Simulation summary

formula  method  remark  shortest bond from adsorbate Mo to surface Mo [Å]  minimum bond length from adsorbed-species carbon to surface molybdenum [Å]  minimum bond length from adsorbed-species oxygen to surface molybdenum [Å]  minimum bond length from adsorbed-species nitrogen to surface molybdenum [Å]  longest Mo-C bond length in the adsorbate [Å]  largest C-C bond length inside the adsorbate [Å]
Mo(c-CCHCHCHCH)(CO)₂(NO) adsorbate on the (110) facet of Mo  rev-vdW-DF2  a ligand is bound by another atom than usual; some starts fell apart, so it may be short-lived  2.60  2.01  2.13  2.03  2.60  1.50